{"formula": "bare MgO(100)", "case": "band of the Mg-N stretch of N bonded to two C and Mg (mixed with the skeletal bend at N bonded to two C and Mg; motion of the slab's own bonds; one mode per cell) at the reacting site after the step SiMe3(NMe2) → SiMe3* + NMe2*, 1.4 nm² cell", "xc": "r2SCAN+rVV10", "remark": "such values missed their lab check in r2SCAN+rVV10; the product may have lower forms; less sure, as it couples to atoms that were held", "band position (harmonic approximation) [cm-1]": 435}
{"formula": "the gas-phase ion-pair formation e⁻ + AlMe(dmae) → AlMe⁺ + dmae⁻ + e⁻", "case": "dmae: 2-dimethylaminoethoxo", "xc": "CCSD(T)//ωB97X-D3(BJ)", "remark": "not checked against measurements", "thermochemical threshold Eth(0 K) [eV]": 10.17}
{"formula": "cubic scandium sesquioxide", "case": "N substituting for O next to N substituting for O, global-minimum configuration found for each charge state", "xc": "r²SCAN", "remark": "not checked against measurements", "relaxation volume in charge state +3 with the Fermi level at the valence band maximum [Å^3]": 11.7, "V_rel (q = +3, EF = CBM) [Å^3]": 15.7}
{"formula": "bixbyite In2O3", "sg": "Ia-3", "case": "N on O's site next to N on O's site, charge +2, spin 1, about C2 symmetry, nucleus: In with 5 O at 2.11 to 2.20 Å and 1 N at 2.47 Å, 2.47 Å from the atom with the most spin, mean of 2 alike", "xc": "HSE", "e²Qq/h of ¹¹⁵In [MHz]": 244, "asymmetry parameter of the electric-field-gradient (EFG) tensor": 0.28, "∫(ρ↑ − ρ↓) dV over the atom's Voronoi cell [electrons]": 0.028, "s contribution to the site's PAW-sphere spin magnetisation [electrons]": 0.005, "local p-channel spin population (PAW-sphere projection) [electrons]": 0.013, "integrated d spin density inside the atomic PAW sphere [electrons]": 0.008}